Simulation summary

| crystal | space group | method | result |
|---|---|---|---|
| orthorhombic TmOsB$_{2}$ | Pnma, no. 62 | r²SCAN | average volume of thulium atoms by Bader partitioning 12.9 Å^3; average volume of osmium atoms by Bader partitioning 18.0 Å^3; average volume of boron atoms by Bader partitioning 8.7 Å^3 |
| orthorhombic Zr$_{4}$AgAuC$_{2}$ | Amm2, no. 38 | r²SCAN | average volume of zirconium atoms by Bader partitioning 14.2 Å^3; average volume of silver atoms by Bader partitioning 22.4 Å^3; average volume of gold atoms by Bader partitioning 25.6 Å^3; average volume of carbon atoms by Bader partitioning 14.6 Å^3 |
| monoclinic C$_{2}$H$_{2}$BF$_{3}$IN | P2$_{1}$/c, no. 14 | r2SCAN+rVV10 | average volume of carbon atoms by Bader partitioning 8.9 Å^3; average volume of hydrogen atoms by Bader partitioning 4.8 Å^3; average volume of boron atoms by Bader partitioning 1.1 Å^3; average volume of nitrogen atoms by Bader partitioning 17.0 Å^3; average volume of iodine atoms by Bader partitioning 44.9 Å^3; average volume of fluorine atoms by Bader partitioning 15.8 Å^3 |
| monoclinic C$_{3}$H$_{5}$N$_{7}$O$_{5}$ | P2$_{1}$, no. 4 | r2SCAN+rVV10 | average volume of carbon atoms by Bader partitioning 6.7 Å^3; average volume of hydrogen atoms by Bader partitioning 3.0 Å^3; average volume of oxygen atoms by Bader partitioning 15.3 Å^3; average volume of nitrogen atoms by Bader partitioning 11.0 Å^3 |
| orthorhombic TaV$_{2}$Sb | Ama2, no. 40 | r²SCAN | average volume of tantalum atoms by Bader partitioning 17.1 Å^3; average volume of vanadium atoms by Bader partitioning 12.2 Å^3; average volume of antimony atoms by Bader partitioning 22.6 Å^3 |
| orthorhombic TaW | Cmmm, no. 65 | r²SCAN | average volume of tantalum atoms by Bader partitioning 15.3 Å^3; average volume of tungsten atoms by Bader partitioning 18.2 Å^3 |
| triclinic CsAuI$_{6}$ | P$\bar{1}$, no. 2 | r2SCAN+rVV10 | average volume of cesium atoms by Bader partitioning 38.5 Å^3; average volume of gold atoms by Bader partitioning 24.7 Å^3; average volume of iodine atoms by Bader partitioning 44.9 Å^3 |
| monoclinic Ba$_{6}$Ag$_{2}$N | P2$_{1}$/c, no. 14 | r²SCAN | average volume of barium atoms by Bader partitioning 38.8 Å^3; average volume of silver atoms by Bader partitioning 53.9 Å^3; average volume of nitrogen atoms by Bader partitioning 20.3 Å^3 |
| orthorhombic LaGd$_{3}$O$_{4}$Cl$_{4}$ | Amm2, no. 38 | r²SCAN | average volume of lanthanum atoms by Bader partitioning 18.4 Å^3; average volume of gadolinium atoms by Bader partitioning 15.3 Å^3; average volume of oxygen atoms by Bader partitioning 12.3 Å^3; average volume of chlorine atoms by Bader partitioning 25.7 Å^3 |
| SrSc2Zn9 | R-3m | r²SCAN | average volume of strontium atoms by Bader partitioning 17.9 Å^3; average volume of scandium atoms by Bader partitioning 12.8 Å^3; average volume of zinc atoms by Bader partitioning 18.2 Å^3 |
| C34H26O4 | P-1 | r2SCAN+rVV10 | average volume of carbon atoms by Bader partitioning 9.8 Å^3; average volume of hydrogen atoms by Bader partitioning 6.3 Å^3; average volume of oxygen atoms by Bader partitioning 17.5 Å^3 |
| tetragonal CaScSe$_{2}$ | P4/nmm, no. 129 | r²SCAN | average volume of calcium atoms by Bader partitioning 13.1 Å^3; average volume of scandium atoms by Bader partitioning 12.4 Å^3; average volume of selenium atoms by Bader partitioning 33.2 Å^3 |
| tetragonal Sr$_{2}$IBrF$_{2}$ | P4mm, no. 99 | r2SCAN+rVV10 | average volume of strontium atoms by Bader partitioning 17.6 Å^3; average volume of iodine atoms by Bader partitioning 44.7 Å^3; average volume of bromine atoms by Bader partitioning 35.6 Å^3; average volume of fluorine atoms by Bader partitioning 13.8 Å^3 |
| monoclinic Cu$_{2}$Sb$_{2}$Se$_{5}$ | C2/m, no. 12 | r2SCAN+rVV10 | average volume of copper atoms by Bader partitioning 14.1 Å^3; average volume of antimony atoms by Bader partitioning 24.5 Å^3; average volume of selenium atoms by Bader partitioning 28.7 Å^3 |
| tetragonal Rb$_{2}$SrU$_{2}$S$_{7}$ | I4/mmm, no. 139 | r2SCAN+rVV10 | average volume of rubidium atoms by Bader partitioning 29.9 Å^3; average volume of strontium atoms by Bader partitioning 21.6 Å^3; average volume of uranium atoms by Bader partitioning 18.0 Å^3; average volume of sulfur atoms by Bader partitioning 33.3 Å^3 |
| orthorhombic CsRbMgSn | Amm2, no. 38 | r²SCAN | average volume of cesium atoms by Bader partitioning 45.7 Å^3; average volume of rubidium atoms by Bader partitioning 36.1 Å^3; average volume of magnesium atoms by Bader partitioning 21.0 Å^3; average volume of tin atoms by Bader partitioning 80.6 Å^3 |